DFT results

| Formula | Space group | Case | Theory | Remark | Result |
|---|---|---|---|---|---|
| lanthanum gallate | #74 | - | LDA | doubtful: it includes the strain energy of another functional's geometry | energy per atom referenced to the R3̄c structure -0.62 meV/atom |
| SrCaMg4Sb4 | P2/m | - | PET-OMat-S (machine-learned potential) | - | minimum optical phonon frequency ω_min at the Γ point (imaginary modes negative) 60.55 cm⁻¹ |
| SnCSi₂O₈ | #5 | -2.25% biaxial strain in the (001) plane, other dimensions held | PBEsol | - | conduction-band effective mass 0.64 mₑ |
| α-SnCN₂H₅I₃ | #38 | +1.5% uniaxial strain along [010] | r2SCAN | - | hole effective mass (harmonic mean over directions) 0.106 mₑ; E_strain 0.218 meV/atom; longitudinal stress in uniaxial tension (+) or compression (−) -0.114 GPa |
| CrTiHfN3 | P3m1 | -2% biaxial strain in the (0001) plane | PBEsol | - | magnetic moment 0.4 μB per atom |
| BaPbSO6 | F-43m | - | r2SCAN | without LO-TO splitting | ω_max(Γ) 766 cm⁻¹ |
| ZrSn₃S₆Te₂ | #8 | +2.4% biaxial strain in the (001) plane | PBE | - | longest Zr bond length in the first coordination shell 2.594 Å; lattice strain perpendicular to the (001) planes -0.926 % |
| Mo₃Cr₃Pb₂ | #155 | - | r2SCAN | doubtful | magnetic moment 0.8 μB per atom |